Hf_Ga defect near the interface between amorphous HfO2 and the amorphous InGa3Zn2O8 beneath it, at a depth of 1.3 Å in amorphous InGa3Zn2O8 from interface 1, 5-fold coordinated by O; DFT-r2SCAN (remark: one site in one model; shallow levels aren't counted; includes a wider rearrangement of the stack); q for E_VBM ≤ EF ≤ E_CBM in a-InGa3Zn2O8: 1 e